{"formula": "Cd₄As₇P", "sg": "#1", "xc": "HSE06", "density [g/cc]": 5.145, "mean nearest-neighbor separation [Å]": 2.454, "lattice parameter along the a axis [Å]": 5.534, "b lattice parameter [Å]": 5.669, "lattice parameter c [Å]": 10.34, "average distance from P to its 2 nearest neighbors [Å]": 2.317}
{"formula": "GaAl₄N₅", "sg": "#87", "case": "(110) surface, 9.1 Å film", "xc": "HSE06", "computed bandgap energy [eV]": 3.23}